Crystal; Symmetry; System; Functional; Computed band gap [eV]
CaLa4Au5; -; (110) film, roughly 10 Å in thickness, corresponding to a {110} face of the cubic parent; r²SCAN; 0.0
(001) Hf4TiN5 surface; #87; 4.5 Å thick film; r²SCAN; 0.0
Rh4NiZn; -; (100) film, about 13 Å thick (on the ordered crystal's own axes), with Fe for the outermost Ni; HSE12s; 0.0
CaMg3; P63/mmc; (10-11) surface, 3.9 Å film; HSE; 0.0